Calculated properties

tetragonal Co2CuSi2 (cobalt copper silicide) in P4/mbm, gold atom occupying a cobalt lattice site, 1 in every 12 substituted
functional: DFT (PBEsol)
electronic DOS in a window of about ±0.4 eV centered on the Fermi energy: 0.342 states/eV per atom

hexagonal NbRuGe (niobium ruthenium germanide) in P-6m2, neutral vacant ruthenium site, 36 atoms per supercell
functional: optB88-vdW
electronic DOS in a window of about ±0.4 eV centered on the Fermi energy: 0.619 states/eV per atom

trigonal SnGe3 (tin germanide) in P3m1, neutral tin-on-germanium antisite defect (site 5 of 6), 32 atoms per supercell
functional: DFT (r2SCAN)
electronic DOS in a window of about ±0.4 eV centered on the Fermi energy: 0.155 states/eV per atom

monoclinic Ti3PtSi4 (titanium platinum silicide) in Pm
functional: DFT (r2SCAN)
electronic DOS in a window of about ±0.4 eV centered on the Fermi energy: 0.559 states/eV per atom

tetragonal CuO (copper oxide) in P42/mmc, chromium atom occupying a copper lattice site, 1 in every 16 substituted
functional: DFT (PBEsol)
electronic DOS in a window of about ±0.4 eV centered on the Fermi energy: 0.578 states/eV per atom
spin polarization around the Fermi energy: 2.85 %
total magnetic moment per cell: 2.385 μ_B
maximum spin magnetic moment on a single atom: 2.528 μ_B

trigonal intermetallic Hf3Zr3ZnBi2 in P31m, tin atom occupying a bismuth lattice site, 1 in every 12 substituted
functional: hybrid DFT (HSE06)
electronic DOS in a window of about ±0.4 eV centered on the Fermi energy: 0.441 states/eV per atom

orthorhombic MgCu2O3 (magnesium copper oxide) in Pmmn, arsenic atom occupying an oxygen lattice site (4-fold site), 1 in every 24 substituted
functional: DFT (r2SCAN)
electronic DOS in a window of about ±0.4 eV centered on the Fermi energy: 0.350 states/eV per atom

trigonal Ru3P2 (ruthenium phosphide) in P-3m1
functional: TPSS
electronic DOS in a window of about ±0.4 eV centered on the Fermi energy: 0.560 states/eV per atom

AuBi2As in R3m, Sn substituting for Bi (site 1 of 2), 25% Sn
functional: DFT (r2SCAN)
electronic DOS in a window of about ±0.4 eV centered on the Fermi energy: 0.418 states/eV per atom

orthorhombic AsBGaSb in Pmm2, neutral antimony-on-gallium antisite defect, 32 atoms per supercell
functional: DFT (r2SCAN)
electronic DOS in a window of about ±0.4 eV centered on the Fermi energy: 0.163 states/eV per atom

Ta4AlS8 in F-43m, Br substituting for S (3-fold site), 12.5% Br
functional: r2SCAN+SOC
electronic DOS in a window of about ±0.4 eV centered on the Fermi energy: 0.165 states/eV per atom

cubic intermetallic RuCoAl in F-43m, neutral vacant ruthenium site, 24 atoms per supercell
functional: HSE12s
electronic DOS in a window of about ±0.4 eV centered on the Fermi energy: 0.337 states/eV per atom
spin polarization around the Fermi energy: -15.11 %
total magnetic moment per cell: 23.55 μ_B
maximum spin magnetic moment on a single atom: 2.578 μ_B

trigonal intermetallic Co7Pd2Ni5 in P3m1
functional: HSE12s
remark: doubtful: the run may have ended in a false, metastable or unconverged electronic or spin state
electronic DOS in a window of about ±0.4 eV centered on the Fermi energy: 0.296 states/eV per atom
spin polarization around the Fermi energy: -28.66 %
maximum spin magnetic moment on a single atom: 2.350 μ_B

orthorhombic intermetallic AgCu9 in Cmmm, neutral interstitial carbon atom, 50 atoms per supercell
functional: r2SCAN+SOC
electronic DOS in a window of about ±0.4 eV centered on the Fermi energy: 0.282 states/eV per atom

tetragonal intermetallic Ta2WAl in P4/mmm
functional: OFR2
electronic DOS in a window of about ±0.4 eV centered on the Fermi energy: 0.564 states/eV per atom

tetragonal intermetallic Ag4Zn3 in I4/mmm, neutral vacant zinc site (next to 8 Ag and 4 Zn), 35 atoms per supercell
functional: HISS
electronic DOS in a window of about ±0.4 eV centered on the Fermi energy: 0.229 states/eV per atom

β-Cr2N in P-31m, B substituting for N (site 1 of 2), 16.7% B
functional: DFT (LDA)
electronic DOS in a window of about ±0.4 eV centered on the Fermi energy: 1.091 states/eV per atom

trigonal La3Pt9ZnB2 (lanthanum platinum zinc boride) in P-3m1
functional: SCAN+rVV10
electronic DOS in a window of about ±0.4 eV centered on the Fermi energy: 0.215 states/eV per atom

tetragonal intermetallic MgAu14Cu in P4/mmm
functional: vdW-DF2
electronic DOS in a window of about ±0.4 eV centered on the Fermi energy: 0.292 states/eV per atom

Nb2Rh3Zn in P4/mmm
functional: DFT (PBEsol)
electronic DOS in a window of about ±0.4 eV centered on the Fermi energy: 0.769 states/eV per atom

cubic Cr3Si (chromium silicide) in Pm-3n, yttrium atom occupying a chromium lattice site, 1 in every 24 substituted
functional: hybrid DFT (HSE06)
electronic DOS in a window of about ±0.4 eV centered on the Fermi energy: 0.465 states/eV per atom

tetragonal V5Se4 (vanadium selenide) in I4/m, silicon atom occupying a vanadium lattice site (12-fold site), 20% Si doping
functional: AM05
electronic DOS in a window of about ±0.4 eV centered on the Fermi energy: 0.709 states/eV per atom

monoclinic intermetallic Mg4In3Ga2 in C2/m, neutral magnesium-on-indium antisite defect (next to 4 In and 8 Mg), 36 atoms per supercell
functional: DFT (PBEsol)
electronic DOS in a window of about ±0.4 eV centered on the Fermi energy: 0.374 states/eV per atom

SrPt2CuSi2 in P-3m1, Pb substituting for Si, 1 in 8
functional: hybrid DFT (HSE06)
electronic DOS in a window of about ±0.4 eV centered on the Fermi energy: 0.261 states/eV per atom

rhombohedral As7NPt4 in R3
functional: DFT (r2SCAN)
electronic DOS in a window of about ±0.4 eV centered on the Fermi energy: 0.147 states/eV per atom

cubic Fe12CoGe3 (iron cobalt germanide) in Pm-3m
functional: OFR2
electronic DOS in a window of about ±0.4 eV centered on the Fermi energy: 0.882 states/eV per atom
spin polarization around the Fermi energy: -31.75 %
maximum spin magnetic moment on a single atom: 2.499 μ_B

cubic intermetallic Nb6FeRh in Pm-3, silver atom occupying a rhodium lattice site, 1 in every 4 substituted
functional: hybrid DFT (HSE06)
remark: doubtful: the average over energy may be far from the value at the Fermi level itself, and can even change the other way
electronic DOS in a window of about ±0.4 eV centered on the Fermi energy: 0.509 states/eV per atom

orthorhombic Ba2Au3Si (barium gold silicide) in Pmm2, zinc atom occupying a gold lattice site (next to 2 Si), 1 in every 12 substituted
functional: r2SCAN+rVV10+SOC
electronic DOS in a window of about ±0.4 eV centered on the Fermi energy: 0.514 states/eV per atom

monoclinic intermetallic Pd5Al2 in C2/c, platinum atom occupying a palladium lattice site (12-fold site), 1 in every 20 substituted
functional: LDA (VWN)
electronic DOS in a window of about ±0.4 eV centered on the Fermi energy: 0.371 states/eV per atom

tetragonal intermetallic NiCu2Al4 in I4/mmm, neutral vacant copper site, 28 atoms per supercell
functional: DFT (PBEsol)
electronic DOS in a window of about ±0.4 eV centered on the Fermi energy: 0.270 states/eV per atom

Cu6BiAsTe8 in Amm2
functional: DFT (r2SCAN)
electronic DOS in a window of about ±0.4 eV centered on the Fermi energy: 0.464 states/eV per atom
excess enthalpy over a mechanical mixture of I-42m Cu3AsTe4 and I-42m Cu3BiTe4: 6.868 meV per atom

pyrochlore iridate Ir2O7Y2, chlorine atom occupying an oxygen lattice site (next to 2 Ir), 1 in every 28 substituted
functional: DFT (r2SCAN)
electronic DOS in a window of about ±0.4 eV centered on the Fermi energy: 0.408 states/eV per atom